Im-3 IrAs3(100) on R-3m Ca2PI(10-14) / r2SCAN+rVV10 / work of separation: 0.92 J/m2 / shortest interfacial contact distance: 2.46 Å / interfacial dipole shift: 1.79 eV
delafossite PtCoO2(01-12) covered by hexagonal Cr2AlC(10-10) / r2SCAN+rVV10 / work of separation: 2.55 J/m2 / shortest interfacial contact distance: 1.91 Å / CPD: -0.64 eV
tetragonal CaO2(001) covered by cubic FeRh(100) / r2SCAN+rVV10 (remark: this method failed a lab check: work of separation) / work of separation: 5.55 J/m2
4H SiC(11-20) covered by orthorhombic NiSi(001) / r2SCAN+rVV10 (remark: this method failed a lab check: work of separation) / work of separation: 3.15 J/m2
P63/mmc Ta2AlC(0001) on P4/mmm MnIr(101) / r2SCAN+rVV10 / work of separation: 5.68 J/m2 / shortest interfacial contact distance: 2.52 Å / CPD: 0.12 eV
cubic ZrO2(111) covered by hexagonal Tm(0001) / r2SCAN+rVV10 (remark: this method failed a lab check: work of separation) / work of separation: 2.33 J/m2
orthorhombic Ag2SiO3(011) covered by cubic ScPdSb(110) / r2SCAN+rVV10 / work of separation: 2.21 J/m2 / shortest interfacial contact distance: 1.95 Å / interfacial dipole shift: 0.53 eV
WSi2(110) covered by Sb(0001) / r2SCAN+rVV10 / work of separation: 1.51 J/m2 / contact angle θ: 0 deg / interfacial distance: 2.42 Å
cubic Xe(111) covered by monoclinic AlGa3N4(010) [wurtzite (11-20)] / r2SCAN+rVV10 / work of separation: 0.22 J/m2 / shortest interfacial contact distance: 3.24 Å / interfacial dipole shift: 0.58 eV
hexagonal AuSn(10-11) covered by cubic RuAl(100) / r2SCAN+rVV10 / work of separation: 3.95 J/m2 / shortest interfacial contact distance: 2.61 Å / CPD: 0.25 eV
antifluorite K2S(111) covered by cubic TmAu(111) / r2SCAN+rVV10 (remark: this method failed a lab check: work of separation) / work of separation: 1.17 J/m2
cubic CaTe(100) covered by tetragonal AlInP2(001) [zincblende (100)] / r2SCAN+rVV10 / work of separation: 0.50 J/m2 / shortest interfacial contact distance: 2.87 Å / interfacial dipole shift: 0.59 eV
TiO2(100) (P42/mnm) covered by rock-salt NaI(100) / r2SCAN+rVV10 / work of separation: 0.45 J/m2 / shortest interfacial contact distance: 2.33 Å / interfacial dipole shift: -0.49 eV
polar orthorhombic hafnia-structured ZrO2(110) covered by K(110) / r2SCAN+rVV10 (remark: this method failed a lab check: a work of adhesion's change between two substrates) / work of separation: 0.71 J/m2 / work of adhesion (limited to the metal's work of cohesion): 0.26 J/m2 / contact angle θ: 0 deg
perovskite PrScO3(101) covered by B2 YAg(100) / r2SCAN+rVV10 (remark: this method failed a lab check: work of separation) / work of separation: 1.98 J/m2
rhombohedral BiFeO3(11-20) covered by antifluorite Mg2Si(110) / r2SCAN+rVV10 / work of separation: 2.08 J/m2 / shortest interfacial contact distance: 1.69 Å / interfacial dipole shift: -0.74 eV
R-3m SmSI(0001) on P42/mnm SnO2(100) / r2SCAN+rVV10 / work of separation: 0.19 J/m2 / shortest interfacial contact distance: 3.17 Å / interfacial dipole shift: -0.27 eV
Li2CO3(001) covered by Tl(0001) / r2SCAN+rVV10 (remark: this method failed a lab check: a work of adhesion's change between two substrates) / work of separation: 0.30 J/m2 / work of adhesion (limited to the metal's work of cohesion): 0.30 J/m2 / contact angle θ: 111 deg
C2/m CuAl(10-1) on F-43m ZnS(110) / r2SCAN+rVV10 (remark: this method failed a lab check: work of separation) / work of separation: 0.96 J/m2
ferroelectric orthorhombic ZrO2(210) covered by TaN(11-20) (P-6m2) / r2SCAN+rVV10 (remark: this method failed a lab check: work of separation) / work of separation: 2.23 J/m2
TiN(001) on ZrO2(100) (polar orthorhombic hafnia structure) / r2SCAN+rVV10 (remark: this method failed a lab check: a work of adhesion's change between two substrates) / work of separation: 1.76 J/m2 / work of adhesion (limited to the metal's work of cohesion): 1.76 J/m2 / contact angle θ: 91 deg
tetragonal InGaSb2(100) [zincblende (110)] covered by ilmenite-type CaSnO3(10-14) / r2SCAN+rVV10 / work of separation: 0.53 J/m2 / shortest interfacial contact distance: 1.92 Å / interfacial dipole shift: -0.23 eV
Rh(001) on MgF2(110) (rutile structure) / r2SCAN+rVV10 (remark: this method failed a lab check: a work of adhesion's change between two substrates) / work of separation: 0.71 J/m2 / work of adhesion (limited to the metal's work of cohesion): 0.71 J/m2 / contact angle θ: 140 deg
NiSi2(110) covered by TiAl(101) / r2SCAN+rVV10 (remark: this method failed its lab check) / work of separation: 3.24 J/m2 / work of adhesion (limited to the metal's work of cohesion): 3.24 J/m2 / contact angle θ: 54 deg